Computed values

Compound	Symmetry	System	Functional	Result
ilmenite CdSnO₃	#148	(101̄0) biaxial strain, ε = +1.2%	LDA	strain energy 2.448 meV atom⁻¹; mean in-plane stress (negative in compression) 2.552 GPa
K1 Na2 O1 P1 S3	#8	(001) biaxial strain, ε = +1.5%	PBEsol	strain energy 1.007 meV atom⁻¹; mean in-plane stress (negative in compression) 0.477 GPa
Ca1 O3 Sr2	#164	+1% equibiaxial strain in (0001), other strain components zero	rSCAN	strain energy 2.172 meV atom⁻¹; mean in-plane stress (negative in compression) 2.312 GPa
tetragonal SrHfO₃	-	(110) biaxial strain, ε = -1.5%	PBEsol	strain energy 7.779 meV atom⁻¹; mean in-plane stress (negative in compression) -6.315 GPa
LiRhS2	P-3m1	+4.5% shear strain between [0001] and [1-100]	PBEsol	strain energy 3.083 meV atom⁻¹; shear component of the stress tensor 1.415 GPa
body-centered cubic Li	-	+1.2% axial strain in the [001] direction	MEAM (force field)	strain energy 0.615 meV atom⁻¹; σ (uniaxial, tension positive) 0.062 GPa
Mg3ZnO4	Cmmm	-1% biaxial strain in the (001) plane	r²SCAN	strain energy 2.486 meV atom⁻¹; mean in-plane stress (negative in compression) -4.068 GPa
fcc Ca	-	-1.5% axial strain in the [111] direction	MACE-MPA-0 (machine-learned potential)	strain energy 1.121 meV atom⁻¹; σ (uniaxial, tension positive) -0.564 GPa
CuAu-I ordered In₀.₅Ga₀.₅As	#115	+3% axial strain in the [001] direction	SCAN+rVV10	strain energy 5.050 meV atom⁻¹; σ (uniaxial, tension positive) 1.961 GPa
FeAsTe	P21/c	-1% uniaxial strain along [010]	r²SCAN	strain energy 1.572 meV atom⁻¹; σ (uniaxial, tension positive) -2.851 GPa
Mg1 O3 Sn1	#11	(001) biaxial strain, ε = -1.5%	rVV10	strain energy 2.679 meV atom⁻¹; mean in-plane stress (negative in compression) -2.064 GPa
Cd1 Mg2 Se4 Zn1	#8	+1.6% equibiaxial strain in (001), other strain components zero	PBEsol	strain energy 4.519 meV atom⁻¹; mean in-plane stress (negative in compression) 1.708 GPa